Simulation summary

Co₉Se₈ (I4/mmm) by r2SCAN → average DOS within approximately ±0.4 eV of the Fermi level 0.535 states/eV per atom
PdCuSn₂ (P3̄m1), neutral Sn antisite on the Pd site (SnPd), periodic cell with 36 atoms by r2SCAN → average DOS within approximately ±0.4 eV of the Fermi level 0.324 states/eV per atom
BaFeRhAs₂ (I4̄m2), (100) surface plane, d_slab = 6.0 Å by r2SCAN → average DOS within approximately ±0.2 eV of the Fermi level 0.380 states/eV per atom, spin polarisation in the vicinity of the Fermi level -15.61 %, highest spin moment of any atom 2.697 μB
Nb5Si3 (P63/mcm), Re substituting for Si, 1 in 12 by r2SCAN → cell parameter a 7.561 Å, length of lattice vector c 5.260 Å, average bond length at the dopant site (11 nearest neighbors) 2.773 Å, volumetric strain based on volume per atom 0.826 %
InGa₆P₃As₄ (R3m), neutral P antisite on the Ga site (PGa) (site 4 of 6), periodic cell with 42 atoms by r2SCAN+D3(BJ) → total spin moment m_s of the cell 0.000 μB, highest spin moment of any atom 0.000 μB
Y₂NbFeSi₂ (P4̄m2), substitutional Ru impurity at the Fe site (RuFe), 1 in every 4 substituted by SevenNet-l3i5 (machine-learned potential) → substitutional energy -0.71 eV
Ca₃RhFeO₆ (R3̄c), neutral vacancy on the O sublattice (VO), periodic cell with 44 atoms by HSE06 → calculated largest spacing between adjacent energy levels near the Fermi level 2.148 eV, calculated energy gap between occupied and unoccupied states 2.148 eV, total spin moment m_s of the cell 20 μB, highest spin moment of any atom 4.082 μB
SrAu₃Sn₃ (Pmmn), neutral vacancy on the Au sublattice (VAu) (6-fold site), periodic cell with 28 atoms by PBEsol → average DOS within approximately ±0.4 eV of the Fermi level 0.348 states/eV per atom